Calculations on Sn3Sc5 (P63/mcm) with DFT-r2SCAN yield a modulus of rigidity (G) of 56 GPa and an elastic modulus of 136 GPa.
Calculations on Sr3Ge6O9N4 (P3) with DFT-r2SCAN yield a modulus of rigidity (G) of 38 GPa and an elastic modulus of 97 GPa.
Calculations on Mg4CdSe5 (P3m1) with r2SCAN+rVV10 yield a modulus of rigidity (G) of 16 GPa and an elastic modulus of 44 GPa.
With DFT-r2SCAN, we obtain for zinc-blende CaS a modulus of rigidity (G) of 8 GPa and an elastic modulus of 21 GPa.